First-principles data

CoRuGaAl (F-43m) was studied in r2SCAN, where its interband contribution to ε2 at 0.5 eV equals 35, its interband contribution to ε2 at 0.75 eV equals 29, its interband contribution to ε2 at 1 eV equals 18, its interband contribution to ε2 at 1.25 eV equals 18, its interband contribution to ε2 at 1.5 eV equals 17 and its interband contribution to ε2 at 2 eV equals 18.
Mg₂Sr (Fd3̄m, No. 227) was studied in r2SCAN, where its interband contribution to ε2 at 3 eV equals 7.2 and its interband contribution to ε2 at 5 eV equals 2.0.
Within r2SCAN, BaPd2Pt (R-3m) is found to have an interband contribution to ε2 at 0.5 eV of 38, an interband contribution to ε2 at 0.75 eV of 28, an interband contribution to ε2 at 1 eV of 37, an interband contribution to ε2 at 1.25 eV of 32, an interband contribution to ε2 at 1.5 eV of 29 and an interband contribution to ε2 at 2 eV of 20.
Within r2SCAN, GaHfNi₂ (P6₃/mmc, No. 194) is found to have an interband contribution to ε2 at 0.5 eV of 20, an interband contribution to ε2 at 0.75 eV of 26, an interband contribution to ε2 at 1 eV of 29, an interband contribution to ε2 at 1.25 eV of 19, an interband contribution to ε2 at 1.5 eV of 17 and an interband contribution to ε2 at 2 eV of 11.
Ga₅Ru₂Sr (Immm, No. 71) was studied in r2SCAN, where its interband contribution to ε2 at 3 eV equals 8.5 and its interband contribution to ε2 at 5 eV equals 7.8.
Ca3InAl (Cmcm) was studied in r2SCAN, where its interband contribution to ε2 at 0.5 eV equals 34, its interband contribution to ε2 at 0.75 eV equals 31, its interband contribution to ε2 at 1 eV equals 24, its interband contribution to ε2 at 1.25 eV equals 22, its interband contribution to ε2 at 1.5 eV equals 15 and its interband contribution to ε2 at 2 eV equals 9.7.
Zn₂NiTi (F4̄3m, No. 216) was studied in r2SCAN, where its interband contribution to ε2 at 0.5 eV equals 0.20, its interband contribution to ε2 at 0.75 eV equals 26, its interband contribution to ε2 at 1 eV equals 61, its interband contribution to ε2 at 1.25 eV equals 42, its interband contribution to ε2 at 1.5 eV equals 25 and its interband contribution to ε2 at 2 eV equals 16.
PdRh₄Ca₂Sb₃ (P4̄m2, No. 115) was studied in r2SCAN, where its interband contribution to ε2 at 0.5 eV equals 51, its interband contribution to ε2 at 0.75 eV equals 36, its interband contribution to ε2 at 1 eV equals 33, its interband contribution to ε2 at 1.25 eV equals 30, its interband contribution to ε2 at 1.5 eV equals 23 and its interband contribution to ε2 at 2 eV equals 14.
Within r2SCAN, Sc₂Y (Cmcm, No. 63) is found to have an interband contribution to ε2 at 0.5 eV of 23, an interband contribution to ε2 at 0.75 eV of 29, an interband contribution to ε2 at 1 eV of 28, an interband contribution to ε2 at 1.25 eV of 25, an interband contribution to ε2 at 1.5 eV of 20 and an interband contribution to ε2 at 2 eV of 19.
SnAg₃Ca₂ (Fmmm, No. 69) was studied in r2SCAN, where its interband contribution to ε2 at 3 eV equals 4.8 and its interband contribution to ε2 at 5 eV equals 4.5.
Within r2SCAN, NiMoW₂B₃ (Cmcm, No. 63) is found to have an interband contribution to ε2 at 3 eV of 16 and an interband contribution to ε2 at 5 eV of 14.
AlIn₂Pt₂PdHf₃ (Amm2, No. 38) was studied in r2SCAN, where its interband contribution to ε2 at 3 eV equals 13 and its interband contribution to ε2 at 5 eV equals 12.
CaIrGeSi2 (I4mm) was studied in r2SCAN, where its interband contribution to ε2 at 3 eV equals 12 and its interband contribution to ε2 at 5 eV equals 8.5.
Within r2SCAN, AlSc₂Ge (P2₁/m, No. 11) is found to have an interband contribution to ε2 at 0.5 eV of 40, an interband contribution to ε2 at 0.75 eV of 31, an interband contribution to ε2 at 1 eV of 19, an interband contribution to ε2 at 1.25 eV of 16, an interband contribution to ε2 at 1.5 eV of 13 and an interband contribution to ε2 at 2 eV of 14.
Zn₄Au₃PdSr₂ (P4̄m2, No. 115) was studied in r2SCAN, where its interband contribution to ε2 at 3 eV equals 5.6 and its interband contribution to ε2 at 5 eV equals 4.4.
Rh₂Cm₂O₇ (Fd3̄m, No. 227) was studied in r2SCAN, where its interband contribution to ε2 at 3 eV equals 7.7 and its interband contribution to ε2 at 5 eV equals 5.3.